Simulation summary

Q: What does DFT-r2SCAN give for Ni₂BiO₄ [Fd3̄m, #227] (remark: the magnetic order is undecided)?
A: The max. atomic moment is 1.50 Bohr magnetons, the net magnetization is 0.43 T, the Fermi-level spin polarization magnitude is 21 % and the energy of the lowest non-ferromagnetic order relative to the ferromagnetic state is 1 meV per magnetic atom.